Within DFT-PBEsol, InCu₂GaO₄ (P3̄m1, trigonal) is found to have a calculated minimum direct band gap of 0.981 eV.